First-principles data

crystal & space group & method & incompressibility [GPa] \\
\hline
CdPd5Sb & P4/mmm, tetragonal & r2SCAN & 144 \\
NiPrGe & I41md, tetragonal & PBE & 92 \\
NaCsS & P4/nmm, tetragonal & r2SCAN+rVV10 & 25 \\
SrTlF3 & R3c, rhombohedral & r2SCAN+rVV10 & 33 \\
Be2Li & Fd-3m, cubic & r2SCAN & 69 \\
Ga2BaAs2O7 & R32, rhombohedral & r2SCAN+rVV10 & 67 \\
Ta2CeSi2N & P4/mmm, tetragonal & PBE & 168 \\
Lu4Ba3O9 & R3, rhombohedral & r2SCAN & 120 \\
PdGa5 & I4/mcm & PBE & 71 \\
Li2(BF4)F & P4222 & PBE & 21 \\
Au13Na5 & R3m, rhombohedral & r2SCAN & 83 \\
RhLuO3 perovskite & - & r2SCAN & 211 \\
vanadyl hydroxide & C2/c, monoclinic & r2SCAN+rVV10 & 78 \\
RuMn3 & P4/mmm, tetragonal & r2SCAN & 134 \\
Au2P3 & C2/m, monoclinic & r2SCAN+rVV10 & 99 \\
HgNa2O2 & I4/mmm, tetragonal & r2SCAN+rVV10 & 54 \\